Crystal, Space group, Theory, Volume [Å³ per atom]
BaPbSSe, "R3m, #160", PET-OMAD-S (machine-learned potential), 30.4